[GGA-PBEsol] InGaZnO₄ (amorphous, surface OH: 6.9 nm⁻²), band of the bend of OH bonded to Ga and In (mixed with the bend of OH bonded to two Zn; the 4th highest in wavenumber of 4 such; 2 modes per cell) at the reacting site before the step O-SiH2(NEt2)* + H2O → O-SiH2(OH)* + HNEt2 (earlier: SiH2(NEt2)2 binds at O-H and loses NEt2 as HNEt2), simulation cell of 1.2 nm² (remark: not checked against measurements; one small patch, and a learned potential made the glass; rough, from few k-points): sum of the two in-plane components of the infrared intensity per cell = 65 km/mol
[rev-vdW-DF2] bare Mo(110), band of the rock of CH3 bonded to N (mixed with the antisymmetric N-C stretch of CH3 bonded to N; the 4th highest in wavenumber of 4 such; one mode per cell) at the reacting site before the step NMe2* → MeN=CH2* + H* (earlier: NMe2 is adsorbed alone), 1.1 nm² cell (remark: not checked against measurements): IR intensity per cell with the field normal to the surface = 0.0 km/mol
[GGA-PBEsol] diamond(100)-(2×1), with one H on each dimer atom, band of the C-H stretch of CH bonded to three C (16 modes per cell), simulation cell of 1.0 nm² (remark: not checked against measurements): IR intensity per cell with the field normal to the surface = 130 km/mol
[GGA-PBEsol] SiO₂ (amorphous, surface OH: 4.1 nm⁻²), band of the Si-O stretch of O bonded to Hf and Si (the higher in wavenumber of 2 such; one mode per cell) at the reacting site before the step O-H* + (O)2Hf(C5H5)(NMe2)* → (O)3Hf(C5H5)* + HNMe2 (earlier: HfCp(NMe2)3 binds at O-H and loses NMe2 as HNMe2, then the grafted group loses NMe2 as HNMe2 to another O-H), simulation cell of 1.5 nm² (remark: not checked against measurements; one small patch, and a learned potential made the glass): IR intensity per cell with the field normal to the surface = 360 km/mol
[r2SCAN+rVV10] AlN(101̄0) with 1 ML OH atop surface Al and 1 ML H atop surface N (one per site), band of the O-H stretch of weakly hydrogen-bonded OH bonded to Al (one mode per cell) at the reacting site after the step O-H* + MoO2Cl2 → O-MoO2Cl* + HCl, simulation cell of 0.9 nm² (remark: not checked against measurements; the product may have lower forms): IR intensity per cell with the field normal to the surface = 17 km/mol
[GGA-PBEsol] bare Ru(0001), band of the antisymmetric deformation of CH3 bonded to C (4 modes per cell) at the reacting site after the step ZnEt2 → ZnEt* + Et*, 1.0 nm² cell (remark: not checked against measurements; the product may have lower forms): IR intensity per cell with the field normal to the surface = 3.1 km/mol
[r2SCAN+rVV10] H-saturated Si(100)-2×1 (two H per dimer, one on each Si), band of the C-C stretch of CH3 bonded to C (the highest in wavenumber of 3 such; 3 modes per cell) at the reacting site after the step Si-H* + Hf(NEt2)4 → Si-Hf(NEt2)3* + HNEt2, simulation cell of 1.2 nm² (remark: not checked against measurements; the product may have lower forms): IR intensity per cell with the field normal to the surface = 1.2 km/mol
[r2SCAN+rVV10] β-Si3N4(0001) with 6.0 NH2 and 6.0 NH per nm², band of the bend of NH bonded to two Si (the higher in wavenumber of 2 such; one mode per cell) at the reacting site before the step N-MoF5* + NH3 → N-MoF4(NH2)* + HF (earlier: MoF6 binds at N-H and loses F as HF; one surface proton had also moved), 1.5 nm² cell (remark: not checked against measurements): IR intensity per cell with the field normal to the surface = 4.7 km/mol
[rev-vdW-DF2] SH/H-terminated Ge(100)-(2×1) (one of each per dimer, all SH on the same side of the dimer row), band of the bend of SH bonded to Ge (the higher in wavenumber of 2 such; one mode per cell) at the reacting site before the step S-H* + SiMe3(NMe2) → S-SiMe3* + HNMe2, simulation cell of 1.3 nm² (remark: not checked against measurements): IR intensity per cell with the field normal to the surface = 0.6 km/mol
[r2SCAN+rVV10] bare Cu(111), band of the antisymmetric deformation of CH3 bonded to C (2 modes per cell) at the reacting site after the step EtSH → SEt* + H* (EtSH dissociates at a bond to H), 0.9 nm² cell (remark: not checked against measurements; the product may have lower forms): IR intensity per cell with the field normal to the surface = 6.7 km/mol
[r2SCAN+rVV10] hydroxylated (1̄11)-oriented monoclinic HfO₂ surface with 2.3 × 10¹⁴ terminal and 2.3 × 10¹⁴ bridging OH per cm², band of the Hf-O stretch of OH bonded to Al and Hf (one mode per cell) at the reacting site after the step O-H* + AlEt3 → O-AlEt2* + C2H6, simulation cell of 1.3 nm² (remark: not checked against measurements; the product may have lower forms): IR intensity per cell with the field normal to the surface = 3.4 km/mol
[rev-vdW-DF2] clean W(110), band of the C-C stretch of CH2 bonded to C and Ru (mixed with the C-C stretch of CH3 bonded to C; one mode per cell) at the reacting site after the step Ru(dmbd)(CO)3 → Ru(dmbd)(CO)2* + CO* (dmbd = 2,3-dimethylbutadiene), simulation cell of 1.1 nm² (remark: not checked against measurements; the product may have lower forms): IR intensity per cell with the field normal to the surface = 0.3 km/mol
[GGA-PBEsol] clean Rh(111), band of the skeletal bend at CH bonded to two C and Rh (mixed with the antisymmetric Rh-C stretch of CH bonded to two C and Rh; Rh-C stretch of CH bonded to two C and Rh; the 3rd highest in wavenumber of 3 such; one mode per cell) at the reacting site before the step C5H5* + H* → CpH (earlier: CpH dissociates at a bond to H), simulation cell of 1.0 nm² (remark: not checked against measurements): IR intensity per cell with the field normal to the surface = 0.0 km/mol
[GGA-PBEsol] hydroxylated α-Al₂O₃(0001) surface with 15.3 bridging OH groups per nm², band of the rock of CH3 bonded to Al (the higher in wavenumber of 2 such; 2 modes per cell) at the reacting site after the step O-SiMe3* + AlMe3 → O-AlMe2* + SiMe4 (earlier: SiMe3(NMe2) binds at O-H and loses NMe2 as HNMe2), simulation cell of 1.4 nm² (remark: not checked against measurements; the product may have lower forms; rough, from few k-points): sum of the two in-plane components of the infrared intensity per cell = 410 km/mol
[GGA-PBEsol] hydroxylated (0001) face of La₂O₃ in the hexagonal phase with an areal density of 10.0 OH per nm², band of the bend of OH bonded to two La (the highest in wavenumber of 3 such; one mode per cell) at the reacting site before the step O-H* + HfCl4 → O-HfCl3* + HCl, simulation cell of 1.2 nm² (remark: not checked against measurements; one of several forms of this termination): IR intensity per cell with the field normal to the surface = 1.8 km/mol